Simulation summary

theta-phase CuAl<sub>2</sub>, (101)[010] symmetric tilt GB, Ti on Cu site, solute on a boundary-plane Cu site, areal density one per 0.92 nm² by r2SCAN (remark: not checked against measurements; a lower structure of the clean boundary exists) → segregation energy E<sub>seg</sub> (zero: solute substituting in bulk CuAl<sub>2</sub>, negative: bound) -0.26 eV